We ran RPBE ΔSCF on r²SCAN+rVV10 geometries on an N atom (bonded to C and N, and to Ru of the surface) of intact adsorbed 1,2,4-triazole on clean Ru(0001) surface (adsorbed at a surface density of 0.99 × 10¹⁴ per cm²) (remark: not checked against measurements) and found that its core-level N 1s binding-energy shift (relative to N bonded to C and N in gaseous triazole, after adding the adsorbate-free surface's work function) is -1.96 eV.
We ran RPBE//rev-vdW-DF2 on SiI2CH2CHCH2 dissociation into CH2CHCH2 and SiI2 on the Si-terminated (011) surface of PtSi (lattice axes b < a < c) (remark: a lower path, on which other bonds change too, may exist) and found that its forward barrier Ea,fwd, referenced to the adsorbed reactant is 1.07 eV.